Calculated properties

When an O vacancy with added F near the interface of SiO2 on the polar faces of 4H-SiC (model 3) (0.8 Å into the amorphous SiO2 from interface 1, the Si face, (0001), of 4H-SiC against SiO2) is calculated with TASK (remark: one site in one model; the passivant doesn't stay bonded at the defect; the same calculation in HSE06 missed its lab check), the Fermi level above the 4H-SiC VBM at which charge states 0 and -1 have equal formation energy is 2.00 eV.